Simulation summary

We ran HSE06 on an Os dopant on a Si site in 4H-silicon carbide (P63mc) (4H polytype, charge +2, spin 1, on the quasi-cubic site of Si, about C3v symmetry, nucleus: Si with 4 C at 1.87 to 1.94 Å, 3.16 Å from the atom with the most spin, mean of 9 alike) (remark: the isotropic part lacks core polarization) and found that its smallest-magnitude principal value of the ²⁹Si hyperfine tensor is -13.8 MHz, its ²⁹Si principal hyperfine coupling constant (intermediate in magnitude) is -14.0 MHz and its ²⁹Si principal hyperfine coupling constant of largest magnitude is -22.2 MHz. When Si on the N site adjacent to Si on the N site in β-silicon nitride (P63/m) (charge -1, spin 1/2, on the N site with 3 Si at a mean 1.73 Å and the N site with 3 Si at a mean 1.73 Å, about C1 symmetry, nucleus: Si with 4 Si at 2.17 to 2.25 Å, part of the defect, 3.31 Å from the atom with the most spin) is calculated with HSE06 (remark: this charge is never the stable one; the isotropic part lacks core polarization), the smallest-magnitude principal value of the ²⁹Si hyperfine tensor is 2.85 MHz, the ²⁹Si principal hyperfine coupling constant (intermediate in magnitude) is 3.61 MHz and the ²⁹Si principal hyperfine coupling constant of largest magnitude is 4.15 MHz.